First-principles data

With DFT-r2SCAN, we obtain for the (001) face of tetragonal TaPd6Ag intermetallic (space group P4/mmm) an E_surf of 1.4 J m-2.
With DFT-r2SCAN, we obtain for the (151) face of orthorhombic TiAlSi (titanium aluminum silicide) (space group Cmcm) an E_surf of 1.6 J m-2.
With DFT-r2SCAN, we obtain for the (111) face of tetragonal Li2Ag6Al intermetallic (space group P42/mnm) an E_surf of 1.0 J m-2.
With r2SCAN+rVV10, we obtain for the (010) face of monoclinic As2TeSe2 (space group P21/c) an E_surf of 0.2 J m-2.
Calculations on the (011) face of triclinic SrAs2S4 (space group P1) with DFT-r2SCAN yield an E_surf of 0.2 J m-2.
Calculations on the (0001) face of trigonal Mg3BiSb (magnesium bismuth antimonide) (space group P3m1) with r2SCAN+rVV10 yield an E_surf of 0.5 J m-2.
Calculations on the (211) face of tetragonal HgZn16Be15Te32 (mercury zinc beryllium telluride) (space group I-4m2) with DFT-r2SCAN yield an E_surf of 0.5 J m-2.
Calculations on the (100) face of tetragonal Pb18TiSnO22 (lead titanium tin oxide) (space group I4) with r2SCAN+rVV10 yield an E_surf of 0.7 J m-2.